Computed values

- Nb$_{2}$AlC MAX phase, iron atom occupying a niobium lattice site (FeNb), 1 in every 16 substituted: r²SCAN+rVV10 substitution energy E$_{sub}$ 2.10 eV
- Ba2ZrTiO6 (Fm-3m), Sb substituting for Ti, 1 in 4: PBEsol substitution energy E$_{sub}$ 6.08 eV
- Zr$_{3}$WN$_{6}$ (Cmc2$_{1}$, no. 36), molybdenum atom occupying a tungsten lattice site (MoW), 1 in every 4 substituted: PBEsol substitution energy E$_{sub}$ 0.36 eV
- FeCo$_{3}$PtNi$_{3}$ (R-3m, no. 166), aluminum atom occupying an iron lattice site (AlFe), 1 in every 4 substituted: MACE-MPA-0 (machine-learned potential) substitution energy E$_{sub}$ -1.11 eV